Computed values

r2SCAN molecular dynamics run on amorphous SiO2 with 4.1 Si-CH3 per nm², recoil ejection of Si(CH3)2 from the surface, kick along the outward normal to the group Si(CH3)2 as a whole, which has 2 Si-O bonds to the surface and whose Si lies 2.64 Å below the highest atom, 1.45 nm² cell at 0 K (remark: not checked against measurements; a learned potential made the glass) finished: outward kinetic energy left to the SiO(CH3)2 once it has escaped (estimated after a recoil of 15.83 eV) = 0.32 eV